Compound  Symmetry  System  lab value  Method  Remark  Result
In4Se3  Pnnm  +3.6% biaxial strain in the (001) plane  -  PBEsol  -  energy relative to the unstrained cell 9.852 meV/atom; mean in-plane stress, positive in tension 1.512 GPa
tetragonal HfGeN$_2$  P4/mmm  -  -  PET-OMAD-S (machine-learned potential)  -  formation energy -0.72 eV/atom
rhombohedral ScB$_2$N$_3$  R32  -  -  r2SCAN  doubtful: it includes the strain energy of another functional's geometry  formation energy -0.96 eV/atom
CaGa2Se4  I-4  -  -  PBEsol  -  formation energy -0.94 eV/atom
ScBN2  R3m  -  -  PBE  -  hole mass (harmonic mean over directions) 2.655 m_e
pseudocubic cadmium indium selenide  -  +2.25% shear strain between [110] and [001]  -  PBEsol  -  energy relative to the unstrained cell 0.966 meV/atom; shear stress 0.488 GPa
α-elemental tin  -  -  -  LDA  -  density of states within about 0.2 eV of the Fermi level 0.105 states/eV per atom
monoclinic Sn$_5$CdO$_6$  Cm  +1.5% uniaxial strain along [100]  -  PBE+D3(BJ)  -  volume 17.5 Å³/atom
β-AlGaO$_3$  -  -  -  PBEsol  -  shortest distance from Al to its first shell of neighbours 1.857 Å; longest distance from Al to its first shell of neighbours 2.006 Å
hcp Cd  P63/mmc  -  bulk modulus 47 GPa  PBEsol  -  bulk modulus 55 GPa
orthorhombic Ni$_2$Pt$_3$PdFe$_2$  Pmmm  -  -  MACE-MPA-0 (machine-learned potential)  without LO-TO splitting  highest zone-center phonon 240 cm-1
GeSb$_2$Se$_4$  -  isolated sheet  -  rev-vdW-DF2  doubtful  electron affinity 5.75 eV